We ran r2SCAN+U on Cu2ZnMnIn2O6 (Pm) and found that its Young's modulus is 97 GPa.

We ran r2SCAN+U on trigonal Cu3FeGaRh3O9 (P3m1, #156) and found that its Young's modulus is 142 GPa.

When Cu2RhIrRe2S8 (P-1) is calculated with hybrid DFT (HSE06), the Young's modulus is 92 GPa, the elastic shear modulus is 35 GPa and the volumetric elastic modulus is 76 GPa.

When monoclinic Li22Cu4O13 (C2/m, #12) is calculated with DFT (r2SCAN), the Young's modulus is 146 GPa.

When rhombohedral MgSc2ZrO6 (R3, #146) is calculated with DFT (r2SCAN), the Young's modulus is 221 GPa.

When CdZn2TeSe2 (Cc) is calculated with r2SCAN+rVV10, the Young's modulus is 58 GPa.

We ran DFT (r2SCAN) on cubic Sc2Pd3PtGa2 (Pn-3m, #224) and found that its Young's modulus is 79 GPa.

We ran DFT (r2SCAN) on triclinic B46C13 (P1, #1) and found that its Young's modulus is 523 GPa.

When In3WO6 (P-1) is calculated with r2SCAN+U, the Young's modulus is 163 GPa.

We ran r2SCAN+rVV10 on triclinic Sc7Zr2S11 (P-1, #2) and found that its Young's modulus is 143 GPa.

We ran r2SCAN+U on hexagonal Cu3FeRh4O9 (P-6m2, #187) and found that its Young's modulus is 139 GPa.

We ran DFT (r2SCAN) on Th8PaNi18Ir27 (P6/mmm) and found that its Young's modulus is 262 GPa.